Simulation summary

- monoclinic HfO2 [P21/c], Y on Hf's site next to Zr on Hf's site, charge +1, spin 1, about C1 symmetry, nucleus: O with 2 Hf at 2.15 to 2.17 Å and 1 Y at 2.37 Å, with the most spin: r2SCAN on HSE06 geometries (remark: in a test radical the isotropic part was over 25% off the all-electron value) isotropic ¹⁷O hyperfine coupling a -40.7 MHz, axial ¹⁷O hyperfine coupling b (A∥ = a + 2b) -51.9 MHz